Calculated properties

Task: estimate the PET-OMat-S+D3(BJ) (machine-learned potential) result for NaCl-type magnesium telluride.
Answer: relative energy vs. the P-3m1 polymorph -81.53 meV atom⁻¹

Q: What does r²SCAN give for O1-NiO2 [P-3m1] (started as C2/m) (remark: doubtful: it includes the strain energy of another functional's geometry)?
A: The relative energy vs. the P-3m1 polymorph is -2.51 meV atom⁻¹.

Q: What does LDA give for GaCoMoC [P6_3mc] (remark: doubtful: it includes the strain energy of another functional's geometry)?
A: The relative energy vs. the P-3m1 polymorph is -12.46 meV atom⁻¹.

Q: What does LDA give for zinc diarsenide (ZnAs2) [I4_122]?
A: The relative energy vs. the P-3m1 polymorph is -137.1 meV atom⁻¹.

Task: estimate the PET-OMAD-S (machine-learned potential) result for Sn3Se2Te [P-3m1] (started as P3m1) (remark: doubtful: it includes the strain energy of another functional's geometry).
Answer: relative energy vs. the P-3m1 polymorph -0.03 meV atom⁻¹